First-principles data

[DFT-r2SCAN] ordered K₀.₅Na₀.₅I in R3̄m, #166, +1.5% (0001) biaxial strain: cell volume per atom = 39.3 Å3/atom
[MACE-MPA-0 (machine-learned potential)] WMo7 in P2/m, +1.6% biaxial strain in the (100) plane: cell volume per atom = 15.9 Å3/atom
[DFT (LDA)] SrPbTi₂O₆ in P4/mmm, #123, +1% (001) biaxial strain: cell volume per atom = 11.8 Å3/atom
[MACE-MPA-0 (machine-learned potential)] ordered Sc₀.₇₅Al₀.₂₅N in C2/m, #12: cell volume per atom = 10.8 Å3/atom
[DFT-r2SCAN] beta-Ge3N4 in P63/m, -1.6% uniaxial strain along [0001]: cell volume per atom = 12.2 Å3/atom
[DFT-PBE] PdNi₇Ge₇Si in Pm, #6, +0.8% (001) biaxial strain: cell volume per atom = 14.0 Å3/atom
[DFT-r2SCAN] MoRu3 in P3m1, +3% uniaxial strain along [0001]: cell volume per atom = 14.3 Å3/atom
[DFT-PBE] ordered ZnS₀.₈Te₀.₂ in R3m, #160: cell volume per atom = 22.0 Å3/atom